Computed values

SrRhCuSi2 (I-4m2) / r²SCAN / avg. Bader charge (Sr): 1.37 e / avg. Bader charge (Rh): -1.04 e / avg. Bader charge (Cu): -0.20 e / avg. Bader charge (Si): -0.06 e
Nb2FeB2 (Cmmm) / r²SCAN / avg. Bader charge (Nb): 1.18 e / avg. Bader charge (Fe): -0.38 e / avg. Bader charge (B): -1.00 e
V5Zn2 (I4/mmm) / r²SCAN / avg. Bader charge (V): 0.15 e / avg. Bader charge (Zn): -0.38 e
MgSnSb2 (I-42d) / r²SCAN+rVV10 / avg. Bader charge (Mg): 1.54 e / avg. Bader charge (Sn): 0.41 e / avg. Bader charge (Sb): -0.97 e
La2TiPt4Sn3 (P-4m2) / r²SCAN / avg. Bader charge (La): 1.62 e / avg. Bader charge (Ti): 1.38 e / avg. Bader charge (Pt): -1.48 e / avg. Bader charge (Sn): 0.44 e
Y2MgNi2 (P4/mbm) / r²SCAN / avg. Bader charge (Y): 1.47 e / avg. Bader charge (Mg): 0.91 e / avg. Bader charge (Ni): -1.92 e
C13H12Cl2N2OZn (P-1) / r²SCAN+rVV10 / avg. Bader charge (N): -1.36 e / avg. Bader charge (H): 0.08 e / avg. Bader charge (Zn): 1.19 e / avg. Bader charge (C): 0.23 e / avg. Bader charge (O): -1.16 e / avg. Bader charge (Cl): -0.68 e
LaAu2Ge3 (I4/mmm) / r²SCAN / avg. Bader charge (La): 1.62 e / avg. Bader charge (Au): -0.87 e / avg. Bader charge (Ge): 0.04 e
Sr2Cu2ZrS5 (C2/m) / r²SCAN / avg. Bader charge (Sr): 1.55 e / avg. Bader charge (Cu): 0.47 e / avg. Bader charge (Zr): 2.15 e / avg. Bader charge (S): -1.24 e
La2AgAu3 (Fmmm) / r²SCAN / avg. Bader charge (La): 1.63 e / avg. Bader charge (Ag): -0.46 e / avg. Bader charge (Au): -0.93 e
Mg2VN3 (Cmc21) / r²SCAN / avg. Bader charge (Mg): 1.71 e / avg. Bader charge (V): 1.99 e / avg. Bader charge (N): -1.80 e
Sc6Mn5Al7 (P63/mcm) / r²SCAN / avg. Bader charge (Sc): 1.41 e / avg. Bader charge (Mn): -1.05 e / avg. Bader charge (Al): -0.46 e
Y2TiRh4Ge3 (P-4m2) / r²SCAN / avg. Bader charge (Y): 1.77 e / avg. Bader charge (Ti): 1.34 e / avg. Bader charge (Rh): -1.08 e / avg. Bader charge (Ge): -0.18 e
LiFeGe2O6 (C2/c) / r²SCAN+U / avg. Bader charge (Li): 0.92 e / avg. Bader charge (Fe): 1.98 e / avg. Bader charge (Ge): 2.50 e / avg. Bader charge (O): -1.32 e
CsRe(H3PO4)(HPO4)2 (P-1) / r²SCAN / avg. Bader charge (Cs): 0.94 e / avg. Bader charge (Re): 1.82 e / avg. Bader charge (H): 0.67 e / avg. Bader charge (P): 3.87 e / avg. Bader charge (O): -1.48 e
RbHPO3F (P21/c) / r²SCAN / avg. Bader charge (Rb): 0.91 e / avg. Bader charge (H): 0.67 e / avg. Bader charge (P): 3.87 e / avg. Bader charge (O): -1.53 e / avg. Bader charge (F): -0.85 e
Mg2AgZn3 (Fmmm) / r²SCAN / avg. Bader charge (Mg): 1.57 e / avg. Bader charge (Ag): -1.20 e / avg. Bader charge (Zn): -0.65 e
Ni(VO)2(PO4)2·4H2O (I4/m) / r²SCAN+U / avg. Bader charge (Ni): 1.44 e / avg. Bader charge (V): 2.18 e / avg. Bader charge (H): 0.64 e / avg. Bader charge (P): 3.89 e / avg. Bader charge (O): -1.33 e
iridium ditelluride (C2/m) / r²SCAN / avg. Bader charge (Ir): -0.40 e / avg. Bader charge (Te): 0.20 e
Au6GaSn2 (C2/m) / r²SCAN / avg. Bader charge (Au): -0.40 e / avg. Bader charge (Ga): 0.78 e / avg. Bader charge (Sn): 0.80 e
Fe3Pt3Cu2 (Immm) / r²SCAN / avg. Bader charge (Fe): 0.75 e / avg. Bader charge (Pt): -0.81 e / avg. Bader charge (Cu): 0.10 e
Y6Co2Cu (Immm) / r²SCAN / avg. Bader charge (Y): 1.05 e / avg. Bader charge (Co): -2.05 e / avg. Bader charge (Cu): -2.18 e
CsNa2AuO2 (Pnnm) / r²SCAN / avg. Bader charge (Cs): 0.77 e / avg. Bader charge (Na): 0.86 e / avg. Bader charge (Au): 0.07 e / avg. Bader charge (O): -1.28 e
YPd7 (Fm-3m) / r²SCAN / avg. Bader charge (Y): 1.73 e / avg. Bader charge (Pd): -0.25 e
Y2Ir3AuGa4 (P-4m2) / r²SCAN / avg. Bader charge (Y): 1.84 e / avg. Bader charge (Ir): -1.48 e / avg. Bader charge (Au): -0.80 e / avg. Bader charge (Ga): 0.39 e
TiV2Se6 (C2/m) / r²SCAN+rVV10 / avg. Bader charge (Ti): 1.68 e / avg. Bader charge (V): 1.40 e / avg. Bader charge (Se): -0.75 e
AgIn12Bi6 (R-3) / r²SCAN+rVV10 / avg. Bader charge (Ag): -0.14 e / avg. Bader charge (In): 0.14 e / avg. Bader charge (Bi): -0.25 e
LaZrNi2As2 (P-3m1) / r²SCAN / avg. Bader charge (La): 1.50 e / avg. Bader charge (Zr): 1.68 e / avg. Bader charge (Ni): -0.51 e / avg. Bader charge (As): -1.08 e
BaNd2O4 (Pnma) / r²SCAN / avg. Bader charge (Ba): 1.52 e / avg. Bader charge (Nd): 2.14 e / avg. Bader charge (O): -1.45 e
ScPtGa2 (Cmcm) / r²SCAN / avg. Bader charge (Sc): 1.62 e / avg. Bader charge (Pt): -1.74 e / avg. Bader charge (Ga): 0.06 e
Mn2RuSe4 (C2/m) / r²SCAN / avg. Bader charge (Mn): 1.15 e / avg. Bader charge (Ru): 0.44 e / avg. Bader charge (Se): -0.69 e
Y4Pt5Cu (C2/m) / r²SCAN / avg. Bader charge (Y): 1.77 e / avg. Bader charge (Pt): -1.43 e / avg. Bader charge (Cu): 0.04 e